Simulation summary

Within r2SCAN+rVV10, the (101) surface of NbNiAs [Pnma] (no spin) is found to have a workfunction of 4.77 eV.

Within the study of adsorption in HSE06 (starting from r2SCAN's structures), a (0001) slab of trigonal Ba7Nb4MoO20 [#164] (slab: large) is found to have a CO adsorption energy (HSE06) of -0.17 eV.

Gd2AgIn3 [Pmm2] was studied in r2SCAN, where its formation energy per atom equals -0.54 eV per atom.

Ba2Zr7O16 [R-3] was studied in HSE06, where its computed Eg^dir equals 5.67 eV and its computed Eg^SOC equals 5.43 eV.

Within r2SCAN, a carbon interstitial defect in cubic Zr3Zn2O [#213] is found to have a ΔM_tot of the cell on adding one C atom of -0.98 μB.

A neutral sulfur-site vacancy in monoclinic Nd8P4S3 [#12] (sulfur-rich environment) was studied in r2SCAN+rVV10, where its E_form equals 5.14 eV.

rhombohedral CaSc2Cu9 [#166] was studied in r2SCAN, where its mass per unit volume equals 6.62 g/cm^3, its energy above the lowest-energy combination of other phases equals 22 meV atom⁻¹, its cohesive energy equals 3.93 eV per atom and its DOS at the Fermi level equals 0.65 per eV per atom.

Within AMSET in r2SCAN with spin-orbit coupling, tetragonal AgCd2AlTe4 [#121] (temperature: 300, carriers: electrons, doping: 19) is found to have a μe (AMSET, 300 K) of 496 cm² V⁻¹ s⁻¹, a Seebeck coefficient calculated with AMSET at room temperature and an electron concentration of 10¹⁹ cm⁻³ of -87 uV/K and an n-type PF_max at room temperature calculated with AMSET of 6.5 μW/(cm K²).

A (1 1 2) slab of tetragonal Be2SnGeP4 [#82] was studied in r2SCAN+rVV10 (remark: may be polar), where its surface energy per unit area equals 1.27 J/m².

Dy4HgSe2 [R-3m] (face: (0 1 8)) was studied in r2SCAN+rVV10, where its Wulff-averaged surface energy equals 0.97 J/m², its equilibrium crystal shape (ECS) flatness equals 1, its elongation of the equilibrium morphology equals 1.07, its Wulff shape sphericity Ψ equals 0.88 and its E_f of a 5 nm nanoparticle equals -1.089 eV per atom.

Within HSE06, alpha-LiAlO2 is found to have a computed Eg^dir of 8.61 eV.

Within r2SCAN, a (2 1 1) slab of cubic OsAl [#221] is found to have a surface energy per unit area of 2.71 J/m².